Simulation summary

Compound  Space group  Case  Functional  Result
Cl₂Lu₂Pb  R3̄m  freestanding sheet, 1L  vdW-DF-cx  average DOS within approximately ±0.2 eV of the Fermi level 0.199 states/eV per atom
ScNb2B6  P6/mmm  (10-10) surface, 18.6 Å film  PBEsol  average DOS within approximately ±0.2 eV of the Fermi level 0.219 states/eV per atom
AlRu₄Ta₂Ti (110) surface  P4/mmm  8.7 Å thick film  HSEsol  average DOS within approximately ±0.2 eV of the Fermi level 0.321 states/eV per atom
Ni₂PtRh (100) surface  I4̄m2  5.5 Å thick film  optB88-vdW  average DOS within approximately ±0.2 eV of the Fermi level 1.720 states/eV per atom; near-E_F spin polarization -21.88 %; maximum local spin moment 0.702 μB